First-principles data

- NbWTe₄ in P6̄m2, no. 187, neutral tungsten vacancy, 24-atom host supercell, chemical potentials taken from the elemental phases: DFT-LDA (remark: doubtful: it includes the strain energy of another functional's geometry) ΔEf 2.32 eV
- Li₂ClBr in P4/mmm, no. 123, neutral chlorine-on-bromine antisite defect, 32-atom host supercell, chemical potentials taken from the elemental phases: DFT (PBEsol) (remark: doubtful: it includes the strain energy of another functional's geometry) ΔEf -0.40 eV
- MgZnSe2 in R3m, neutral Se vacancy (next to 3 Mg and 1 Zn), 28-atom cell, from the pure elements: DFT (PBE) (remark: doubtful: it includes the strain energy of another functional's geometry) ΔEf 3.27 eV
- HfZrGe₂O₈ in I4̄m2, no. 119, neutral zirconium-on-germanium antisite defect (site 2 of 2), 36-atom host supercell, chemical potentials taken from the elemental phases: SevenNet-0 (machine-learned potential) ΔEf -2.55 eV
- hafnium zirconate in I4₁/a, no. 88, neutral interstitial hafnium, 24-atom host supercell, chemical potentials taken from the elemental phases: SevenNet-0 (machine-learned potential) ΔEf 4.21 eV
- indium monoarsenide, neutral arsenic-on-indium antisite defect, 32-site supercell, μ_As at the As-rich limit: SevenNet-l3i5 (machine-learned potential) ΔEf 0.73 eV
- monoclinic zirconium(IV) oxide in P2₁/c, no. 14, neutral zirconium vacancy, 24-site supercell, μ_O at the O-rich limit: DFT (PBE) ΔEf 5.84 eV
- InGaAl₂O₆ in R3, no. 146, neutral indium-on-aluminum antisite defect (site 1 of 2), 40-atom host supercell, chemical potentials taken from the elemental phases: PBEsol+D3 (remark: doubtful: it includes the strain energy of another functional's geometry) ΔEf 4.13 eV
- CdZnO₂ in P4/mmm, no. 123, neutral cadmium vacancy, 32-atom host supercell, chemical potentials taken from the elemental phases: DFT-LDA (remark: doubtful: it includes the strain energy of another functional's geometry) ΔEf 3.56 eV
- MgCd₃Zn₄O₈ in Cm, no. 8, neutral zinc vacancy (site 1 of 3), 32-atom host supercell, chemical potentials taken from the elemental phases: r2SCAN+rVV10 (remark: doubtful: it includes the strain energy of another functional's geometry) ΔEf 6.27 eV
- Sn3GeS2Se6 in P-3m1, neutral H interstitial, 36-atom cell, from the pure elements: SevenNet-0+D3(BJ) (machine-learned potential) ΔEf 0.01 eV
- InAl3O6 in R3, neutral O vacancy (4-fold site), 40-atom cell, from the pure elements: DFT (PBE) ΔEf 4.46 eV
- AlB5N6 in R3, neutral B vacancy (site 1 of 3), 48-atom cell, from the pure elements: PET-OMat-S (machine-learned potential) ΔEf 7.42 eV
- Ga2PSb in R3m, neutral Sb vacancy (site 1 of 2), 32-atom cell, from the pure elements: DFT (PBE) (remark: doubtful) ΔEf 2.10 eV
- Pt₃TeSe₅ in P3m1, no. 156, neutral platinum vacancy (site 2 of 3), 36-atom host supercell, chemical potentials taken from the elemental phases: PET-MAD-S 1.6 (machine-learned potential) (remark: doubtful: it includes the strain energy of another functional's geometry) ΔEf 2.49 eV
- PbSnO₂ in Pmm2, no. 25, neutral oxygen vacancy (next to 1 Pb and 3 Sn), 24-atom host supercell, chemical potentials taken from the elemental phases: rVV10 ΔEf 3.91 eV
- InGa3Al2P6 in P3m1, neutral In-on-Ga antisite (site 2 of 3), 36-atom cell, from the pure elements: DFT (PBEsol) (remark: doubtful: it includes the strain energy of another functional's geometry) ΔEf 0.28 eV
- PbCdSnTe3 in P3m1, neutral Sn-on-Te antisite (next to 3 Pb and 3 Sn), 24-atom cell, from the pure elements: DFT (PBEsol) (remark: doubtful) ΔEf 1.29 eV
- IrTe2 in P-3m1, neutral Te vacancy, 27-atom cell, Ir-rich: PBE+D3(BJ) ΔEf 2.39 eV
- Ag₂NiSn in P4/nmm, no. 129, neutral silver vacancy (13-fold site), 32-atom host supercell, chemical potentials taken from the elemental phases: DFT (PBEsol) ΔEf 0.61 eV
- rock-salt TlBr in Fm-3m, neutral H interstitial, 32-atom cell, Br-rich: DFT (PBE) ΔEf 2.22 eV
- Sn₂SiGeO₈ in Immm, no. 71, neutral oxygen vacancy (next to 1 Ge, 1 Si and 1 Sn), 24-atom host supercell, chemical potentials taken from the elemental phases: SevenNet-l3i5 (machine-learned potential) ΔEf 3.50 eV
- CoCuAl2 in P4/mmm, neutral Cu-on-Co antisite, 32-atom cell, from the pure elements: DFT (PBEsol) ΔEf 0.83 eV
- spinel tritin tetranitride, neutral tin vacancy (6-fold site), 28-site supercell, μ_Sn at the Sn-rich limit: DFT (PBE) ΔEf 7.15 eV
- In2AsSb in P3m1, neutral In interstitial, 36-atom cell, from the pure elements: DFT (PBEsol) (remark: doubtful) ΔEf 1.07 eV
- Cs₄PCl in Pmc2₁, no. 26, neutral chlorine vacancy, 24-atom host supercell, chemical potentials taken from the elemental phases: PET-OMat-S (machine-learned potential) ΔEf 4.36 eV
- Ga3AlP2As2 in P3m1, neutral Al interstitial, 32-atom cell, from the pure elements: r2SCAN meta-GGA (remark: doubtful: it includes the strain energy of another functional's geometry) ΔEf 2.79 eV
- Pt₃PdGeSi₃ in Pm, no. 6, neutral germanium vacancy, 32-atom host supercell, chemical potentials taken from the elemental phases: r2SCAN meta-GGA (remark: doubtful: it includes the strain energy of another functional's geometry) ΔEf 0.35 eV
- smithsonite (ZnCO3) in R-3c, neutral O interstitial, 40-atom cell, from the pure elements: DFT-LDA (remark: doubtful: it includes the strain energy of another functional's geometry) ΔEf 2.40 eV
- Pb2SSe in P4/mmm, neutral Se-on-Pb antisite (next to 2 S and 4 Se), 32-atom cell, from the pure elements: DFT (PBEsol) ΔEf 2.46 eV
- In₃GaPSb₃ in Amm2, no. 38, neutral phosphorus vacancy, 32-atom host supercell, chemical potentials taken from the elemental phases: WC (remark: doubtful: it includes the strain energy of another functional's geometry) ΔEf 2.21 eV
- Ti₄Si₃Ge in P2/m, no. 10, neutral titanium vacancy (site 1 of 2), 32-atom host supercell, chemical potentials taken from the elemental phases: DFT (PBEsol) ΔEf 1.88 eV